- orthorhombic PbSnSTe (Pmmn, #59): r2SCAN lowest zone-center optical phonon frequency (negative if imaginary) -59.70 1/cm
- tetragonal PtSe (P4$_{2}$/mmc, #131), with the lattice vectors of PtS: r2SCAN lowest zone-center optical phonon frequency (negative if imaginary) 90.81 1/cm
- cubic double perovskite Sr$_{2}$ZnMoO$_{6}$, pressure: 7.5 GPa: PBE lowest zone-center optical phonon frequency (negative if imaginary) -151.9 1/cm
- MgCu2-type SrAl$_{2}$: RPBE lowest zone-center optical phonon frequency (negative if imaginary) 128.5 1/cm
- PbGeSSe (R3m), on the lattice of PbSnSSe: PET-OMAD-S (machine-learned potential) lowest zone-center optical phonon frequency (negative if imaginary) -33.32 1/cm
- orthorhombic Ga$_{2}$AlP$_{2}$As (Imm2, #44): PET-OMat-S (machine-learned potential) lowest zone-center optical phonon frequency (negative if imaginary) 95.94 1/cm
- MgB2F8 (P-3m1): PBE+D3(BJ) lowest zone-center optical phonon frequency (negative if imaginary) 27.02 1/cm, average electronic part of the relative permittivity 1.799, long-wavelength refractive index n$_{∞}$ averaged over polarisation directions 1.341, signed birefringence (n$_{ε}$ − n$_{ω}$) 0.000
- GeSi3 (P3m1): GFN1-xTB (tight binding) lowest zone-center optical phonon frequency (negative if imaginary) 77.13 1/cm
- PbSe, 2D slab: PBEsol lowest zone-center optical phonon frequency (negative if imaginary) 34.94 1/cm
- rhombohedral CuInAsCl (R3m, #160): MACE-MPA-0 (machine-learned potential) lowest zone-center optical phonon frequency (negative if imaginary) -78.57 1/cm
- SiSn (Pmm2): PBE lowest zone-center optical phonon frequency (negative if imaginary) 43.75 1/cm
- BC2N (Pmm2), -2.25% biaxial strain in the (100) plane, other dimensions held: SevenNet-0+D3(BJ) (machine-learned potential) lowest zone-center optical phonon frequency (negative if imaginary) 652.2 1/cm
- NiRu2 (Immm): LDA lowest zone-center optical phonon frequency (negative if imaginary) 183.9 1/cm
- tetragonal NbSiC$_{2}$ (P-4m2, #115): PBE lowest zone-center optical phonon frequency (negative if imaginary) 196.6 1/cm
- orthorhombic PtSi (Pnma, #62), with the lattice vectors of NiSi: PET-OMat-S (machine-learned potential) lowest zone-center optical phonon frequency (negative if imaginary) 79.11 1/cm
- rhombohedral GaS (R3m, #160), with the lattice vectors of GaSe: PET-MAD-S 1.6+D3(BJ) (machine-learned potential) lowest zone-center optical phonon frequency (negative if imaginary) 70.47 1/cm
- hexagonal ordered Ge$_{0.75}$Si$_{0.25}$ (P6$_{3}$mc, #186), -1.6% biaxial strain parallel to (0001): PBEsol lowest zone-center optical phonon frequency (negative if imaginary) 49.19 1/cm
- trigonal In$_{2}$GaAs$_{2}$Sb (P-3m1, #164): PBE lowest zone-center optical phonon frequency (negative if imaginary) 48.81 1/cm
- trigonal YTiZr$_{2}$ (P3m1, #156): MACE-MPA-0 (machine-learned potential) lowest zone-center optical phonon frequency (negative if imaginary) 22.02 1/cm
- orthorhombic CaBr$_{2}$: vdW-DF-cx lowest zone-center optical phonon frequency (negative if imaginary) 42.75 1/cm
- tetragonal ordered Cs$_{0.5}$Li$_{0.5}$NbO$_{3}$ (P4/mmm, #123): MACE-MPA-0 (machine-learned potential) lowest zone-center optical phonon frequency (negative if imaginary) -268.6 1/cm
- ZnSe (P6222): PBE+D3(BJ) lowest zone-center optical phonon frequency (negative if imaginary) 45.61 1/cm
- trigonal Nb$_{2}$C (P-3m1, #164), +1% biaxial strain parallel to (0001): r2SCAN lowest zone-center optical phonon frequency (negative if imaginary) 151.5 1/cm
- rhombohedral LiVTe$_{2}$ (R-3m, #166): PET-OMat-S (machine-learned potential) lowest zone-center optical phonon frequency (negative if imaginary) 93.90 1/cm
- tetragonal SnSi$_{5}$ (I-4m2, #119), with the lattice vectors of GeSi$_{5}$: GFN1-xTB (tight binding) lowest zone-center optical phonon frequency (negative if imaginary) 52.61 1/cm
- L10 FePd (P4/mmm), at 5 GPa: PBEsol lowest zone-center optical phonon frequency (negative if imaginary) 183.9 1/cm
- tetragonal PbGeHf$_{2}$O$_{6}$ (P4/mmm, #123): SevenNet-l3i5 (machine-learned potential) lowest zone-center optical phonon frequency (negative if imaginary) -213.6 1/cm
- zinc-blende BP (F-43m, #216), +1.5% biaxial strain parallel to (001): PBE lowest zone-center optical phonon frequency (negative if imaginary) 779.4 1/cm, average electronic part of the relative permittivity 9.182 [experimental value: unstrained BP (zinc-blende, F-43m): electronic permittivity = 8.2]
- rhombohedral ordered AgLiTa$_{1.5}$Nb$_{0.5}$O$_{6}$ (R3, #146): SevenNet-0 (machine-learned potential) lowest zone-center optical phonon frequency (negative if imaginary) 63.23 1/cm
- monoclinic ordered Na$_{0.25}$Li$_{0.75}$H$_{2}$N (C2, #5), pressure: 4.5 GPa: r2SCAN lowest zone-center optical phonon frequency (negative if imaginary) 95.59 1/cm
- trigonal LaLuO$_{3}$ (P3m1, #156), pressure: 16 GPa: PBE lowest zone-center optical phonon frequency (negative if imaginary) 113.2 1/cm, average electronic part of the relative permittivity 4.641
- WNi (P4/mmm), -1.2% biaxial strain in the (001) plane: PBE lowest zone-center optical phonon frequency (negative if imaginary) 180.5 1/cm